Computed values

SiH$_3$Cl* scission to SiH$_2$Cl* + H* on Si-terminated IrSi (011) (axis convention b < a < c) precovered by 19.1 Ir nm⁻², surface cell area 1.57 nm² by harmonic transition-state theory on rev-vdW-DF2 (remark: this method missed its lab check on clean surfaces' barriers; an adsorbed state may be short-lived; the saddle is mainly another motion than the bond's breaking) -> log10 k$_b$ (s⁻¹ per site, unit coverages) at 300 °C -5.3
the reaction NH3* → NH2* + H* on Rh(111) precovered with 11.9 F per nm², 1.01 nm² cell by harmonic transition-state theory on RPBE//rev-vdW-DF2 (remark: the layer rearranges into a higher form than its reference, and a lower one may exist) -> log10 k$_b$ (s⁻¹ per site, unit coverages) at 300 °C 10.1
the reaction H2* → 2 H* on Ir(111) precovered with 5.8 I per nm², 1.03 nm² cell by harmonic transition-state theory on r2SCAN+rVV10//rev-vdW-DF2 (remark: the same calculation in rev-vdW-DF2 missed its lab check on clean surfaces' barriers; no saddle, as the path falls straight to the products) -> log10 k$_b$ (s⁻¹ per site, unit coverages) at 300 °C 5.5, log10 of the reactive sticking probability at 300 °C, assuming no blocking by the layer -0.1
the reaction NiCl2* → NiCl* + Cl* on Ni-terminated δ-Ni2Si(100) (axes b < a < c) precovered with 3.8 N(CH3)2 per nm², 1.05 nm² cell by harmonic transition-state theory on r2SCAN+rVV10//rev-vdW-DF2 (remark: the same calculation in rev-vdW-DF2 missed its lab check on clean surfaces' barriers; the layer rearranges into a higher form than its reference, and a lower one may exist; may include the slab's own magnetism; the surface itself rearranges) -> log10 k$_b$ (s⁻¹ per site, unit coverages) at 300 °C 5.6
reaction Rh(Me-amd)(CO)* → Rh(Me-amd)* + CO* on Si-terminated MnP-type RhSi(011) (axes b < a < c) precovered with 15.2 Si per nm², 1.58 nm² cell, Me-amd: N,N'-dimethylacetamidinate by harmonic transition-state theory on r2SCAN+rVV10//rev-vdW-DF2 (remark: the same calculation in rev-vdW-DF2 missed its lab check on clean surfaces' barriers; the surface itself rearranges; the barrier may be far too high, as the path may not begin at the reactant's lowest pose) -> log10 k$_b$ (s⁻¹ per site, unit coverages) at 300 °C 9.3
the reaction Al(C2H5)3* + NiCl2* → Al(C2H5)3Cl* + NiCl* on Al-terminated Ni2Al3(10-11) by harmonic transition-state theory on rev-vdW-DF2 (remark: this method missed its lab check on barriers; a reactant or product has no intact minimum; further bonds break past the saddle) -> log10 k$_b$ (s⁻¹ per site, unit coverages) at 300 °C 6.6
decomposition of SiH$_3$CH$_3$* to SiH$_2$CH$_3$* + H* over silicon-terminated Mo$_3$Si(110) with preadsorbed molybdenum (17.7 atoms/nm²), surface cell area 1.35 nm² by harmonic transition-state theory on r2SCAN+rVV10//rev-vdW-DF2 (remark: the same calculation in rev-vdW-DF2 missed its lab check on clean surfaces' barriers; an adsorbed state may be short-lived; no saddle, as the path falls straight to the products; may be too fast, as any rise to the separated fragments isn't counted; a reactant or product has no intact minimum; further bonds break past the saddle) -> log10 k$_b$ (s⁻¹ per site, unit coverages) at 300 °C -2.9
SiH$_3$CH$_3$* → CH$_3$* + SiH$_3$* step on a mixed Co/Si-terminated CoSi(100) slab carrying 1.9 co-adsorbed Cp per nm², surface cell area 1.56 nm² by harmonic transition-state theory on RPBE//rev-vdW-DF2 -> log10 k$_b$ (s⁻¹ per site, unit coverages) at 300 °C 3.5, log10 of the reactive sticking probability at 300 °C, assuming no blocking by the layer -11.4